First-principles data

* rutile stannic oxide (space group P42/mnm), substitutional niobium impurity at the tin site, charge +1, no free-carrier scattering, 1e20 defects/cm³, averaged over directions: HSE06 (partly with r²SCAN force constants) + T-matrix and Boltzmann transport (remark: the same calculation in r2SCAN missed its lab check on dopants that give free carriers; the defect's scattering is probably a little low; the change in the bonds probably reaches beyond the atoms calculated) suppression of the phonon thermal conductivity at 300 K 13 %, increase in thermal resistivity at 300 K 3.2 m K/kW
* [Ge(C6H4O2)(OH)4]²⁻ in aqueous solution, octahedral, singlet, ligand bound by 2 phenolic O; ligand, in any protonation state: catecholate: ωB97M-V/SMD//B3LYP-D4 with 12 explicit outer waters total IAO charge on the outer water molecules -0.61 e
* low-density a-InGaZnO4 (ρ = 5.53 g/cm³), O atom (bonded to 1 In, 1 Ga and 2 Zn; 2.50 Å from the defect) at interstitial H (charge -1; as H on metal; nearest metals Ga at 1.6 Å, In at 2.5 Å, In at 2.5 Å, Zn at 2.6 Å and Ga at 2.6 Å): LAK on r²SCAN geometries (remark: such values missed their lab check; a learned potential made the glass; usually not the lowest form at this charge) ¹⁷O QCC (C_Q) 2.08 MHz
* gas-phase oxygen atom transfer reaction OsO4 + CO → OsO3 + CO2: r²SCAN-D4//ωB97X-D3(BJ) (remark: the same calculation in ωB97M-V missed its lab check on transition metals' reaction enthalpies) ΔHr(T = 298 K) -82.6 kJ mol⁻¹